- V₅S₄ in I4/m, #87, bromine-on-sulfur substitution, sublattice concentration 1/12: PET-OMAD-S (machine-learned potential) ΔE_sub 2.23 eV
- Sc₃Mn₂IrSnGe₂ in Amm2, #38: DFT (PBEsol) density of electronic states g(E) within roughly 0.4 eV on either side of the Fermi level 0.724 states/eV per atom, near-E_F spin polarization -31.85 %, largest atomic spin magnetic moment 2.597 μ_B, mixing energy relative to Sc₃Mn₂IrGe₃ and Sc₃Mn₂IrSn₃ in the Amm2 structure 32.17 meV/atom
- Y5Bi4Te in I4/m, neutral Bi vacancy, 30-atom cell: DFT (PBEsol) density of electronic states g(E) within roughly 0.4 eV on either side of the Fermi level 0.352 states/eV per atom
- Pt₃Cu₂ in P4/m, #83: HSEsol density of electronic states g(E) within roughly 0.4 eV on either side of the Fermi level 0.579 states/eV per atom
- ScO₂ (010) in C2/m, #12, 5.0 Å thick film: r²SCAN+D3(BJ) theoretical bandgap energy 2.88 eV
- epsilon-FeSi-type NiSi, lithium-on-nickel substitution, sublattice concentration 1/16: MACE-MPA-0 (machine-learned potential) ΔE_sub 1.07 eV
- YGaF₆ (001) in Fm-3m, #225, 16.2 Å thick film: mBEEF E_vac − E_CBM 3.70 eV
- CsP₂H₃O₆ in P-1, #2: HSE06 hybrid DFT theoretical largest spacing between adjacent energy levels near the Fermi level 7.084 eV, theoretical HOMO-LUMO energy gap ΔE_HL 7.084 eV